formula; system; method; remark; result
transfer of the cyclic C(CHCH3)CHCHCHCHCH ligand from adsorbed Ru(cyclo[C(CHCH3)CHCHCHCHCH])(CH2CHCHCH2) to the Ru(0001) surface, giving Ru(CH2CHCHCH2)* and cyclo[C(CHCH3)CHCHCHCHCH]*; -; harmonic transition-state theory on r2SCAN+rVV10//rev-vdW-DF2; "the same calculation in rev-vdW-DF2 missed its lab check on barriers; an adsorbate's ring lies on the surface, and has nearly left its metal; the saddle has no imaginary mode on a rigid slab; the barrier may be too low, as DFT didn't follow the whole path"; "log10(kf/s⁻¹) at 200 °C 8.2; log10(kf/s⁻¹) at 300 °C 9.0; log10(kf/s⁻¹) at 400 °C 9.7"
(101) surface of α-cristobalite SiO2 with 4.9 Q³ silanols per nm²; "reaction O-AlH2(NMe3)* + H2O → O-AlH(OH)(NMe3)* + H2 (co-reactant's ligand exchange; following O-H* + AlH3(NMe3) → O-AlH2(NMe3)* + H2; the grafted Al is bonded to one O of the surface), cell area 1.63 nm²"; r2SCAN+rVV10; -; transition-state ν_imag (lower bound) 546 1/cm
ZrCl4(ads) on clean Cu(110); adsorbed as the whole molecule, 0.93 per square nanometre; r2SCAN+rVV10; this method missed its lab check; adsorption energy E_ads (negative = exothermic) -2.77 eV
an N dangling bond (backed by three Ga) near the interface of HfO2 on GaN(0001); 1.3 Å into the GaN from interface 2, the N face, (000-1), of GaN against HfO2; TASK; "one site in one model; the same calculation in HSE06 failed its lab check on Si and SiC"; (0/-1) charge transition level above the VBM of GaN 0.57 eV
amorphous HfO2 with 6.7 F/nm²; ligand transfer F* + GaCl3 → Cl* + GaFCl2, which hands Cl to a top Hf atom (originally bonded to 5 F and 1 O), 1.19 nm² supercell; ωB97M-V//r2SCAN+rVV10; "r2SCAN+rVV10 missed its lab check on barriers; a higher saddle may lie on the way; a lower path may exist; one patch of a glass that a learned potential made; the barrier may be largely the molecule's release from another site; the surface is metastable, as it has a lower form"; "activation barrier relative to the adsorbed state 0.66 eV; TS energy relative to separated reactants -0.92 eV; Ea,rev (from the adsorbed products) 0.26 eV"
a-InGaZnO (In:Ga:Zn = 2:1:2); O atom (of those within 4 Å) whose 1s level changes most at an O vacancy holding one H (charge +1); HSE06 on r2SCAN geometries; "such values missed their lab check; a learned potential made the glass; some sites include a lasting rearrangement of the glass"; "mean magnitude of the ¹⁷O quadrupolar coupling constant C_Q over 21 sites 3.56 MHz; ¹⁷O C_Q magnitude (min of 21 sites) 1.59 MHz; max abs(C_Q) of ¹⁷O over 21 sites 6.26 MHz; 1σ variation over 21 sites in the unsigned ¹⁷O NMR quadrupolar coupling C_Q 1.32 MHz"
CH3NCH2 adsorbed on Al/Cu-terminated θ-CuAl2 (101) slab; -; rev-vdW-DF2; -; "nearest-neighbour C_ads–Al_surf distance 2.00 Å; nearest-neighbour N_ads–Al_surf distance 1.92 Å; nearest-neighbour N_ads–Cu_surf distance 2.07 Å; max. C-H bond length (adsorbate) 1.11 Å; max. C-N bond length (adsorbate) 1.48 Å"
c-Si; Co_i-Sn_Si complex, charge +1, spin 1, about C2v symmetry, nucleus: Si with 4 Si at 2.35 to 2.39 Å and 1 Co at 2.76 Å, 2.76 Å from the atom with the most spin, mean of 4 alike; DD-PBE0 on HSE06 geometries; -; integrated spin magnetization in the atom's Voronoi volume 0.003 electrons
MoO2(acac)2 adsorbed on Mo(111); acac: acetylacetonate; detailed balance with unit sticking on RPBE//rev-vdW-DF2; "the same calculation in rev-vdW-DF2 missed its lab check on binding energies; some starts fell apart, so it may be short-lived"; "log10(k_des/s⁻¹) at 200 °C -15.1; log10(k_des/s⁻¹) at 300 °C -8.5; log10(k_des/s⁻¹) at 400 °C -3.9"
wurtzite AlN; Zn_Al-Ge_Al complex, charge +1, spin 1/2, about C1 symmetry, nucleus: Al with 4 N at 1.87 to 1.90 Å, 1.9 Å from the atom with the most spin, the lower in isotropic coupling's size of 2 such; DFT-HSE06; the isotropic part lacks core polarization; "smallest-magnitude principal component of A(²⁷Al) -21.7 MHz; aluminum-27 A-tensor principal value ranked second by magnitude -24.2 MHz; ²⁷Al principal hyperfine constant Aii (largest in magnitude) -24.8 MHz"
2H-MoSe2; Ti_i; r2SCAN+rVV10 with HSE06 band edges; "a lower state may be missing; less sure for a partly filled d or f shell"; "double donor level (+2/+1) above Ev 0.94 eV; double donor level (+2/+1) below Ec 0.45 eV"
hydroxyl-covered MgO(111) bearing 13.1 bridge-bonded OH per nm²; Si atom (bonded to 2 H and 2 Cl, and to O of the surface) of intact adsorbed SiH2Cl2, surface coverage 1.09 nm⁻²; r2SCAN ΔSCF on r2SCAN+rVV10 geometries; "not checked against measurements; at best metastable, as a reacted form is lower; a bond of the surface opens"; "EB(Si 2p3/2) − EB(Si 2p3/2, Si bonded to 2 H and 2 Cl in SiH2Cl2 gas) -3.93 eV; Si 2p3/2 initial-state CLS (vs. Si bonded to 2 H and 2 Cl in gas-phase SiH2Cl2) -2.90 eV; Si 2p3/2 XPS shift, final-state part (ref. Si bonded to 2 H and 2 Cl in SiH2Cl2 gas) -1.03 eV"